| formula | space group | theory | remark | result |
|---|---|---|---|---|
| Zr3Cu4Ge2 | P-62m | DFT-r2SCAN | doubtful | electron-phonon resistivity at 300 K 78.9 μΩ cm |
| TiCd2 | P6/mmm | DFT-PBEsol | - | volume per atom 18.8 Å3/atom |